Simulation summary

Compound & Space group & Functional & Bulk over shear modulus & Longitudinal sound speed [km/s] & Transverse sound speed [km/s] & Mean sound speed [km/s] & Debye temperature [K] & Minimum lattice thermal conductivity [W/(m K)] \\
\hline
BaLaF5 & C2/c & r2SCAN & 3.80 & 4.06 & 1.79 & 2.02 & 236 & 0.66 \\